Simulation summary

## MgZnPb6S6Se2 [Imm2, No. 44]
PBEsol results
remark: doubtful: the cell and its end members may not have kept one structure
ΔH_mix relative to MgPb3S3Se (Amm2) and ZnPb3S3Se (Amm2): 0.666 meV atom⁻¹